[PBEsol on HSE06 geometries] 4H-SiC (P63mc), S_C-C_Si complex, 4H crystal, complex on hexagonal (h) carbon and cubic (k) silicon sites, Q = +1, electron spin 1/2, roughly Cs geometry: sum of C atomic spin populations = 0.66 electrons, sum of S atomic spin populations = 0.04 electrons, sum of Si atomic spin populations = 0.30 electrons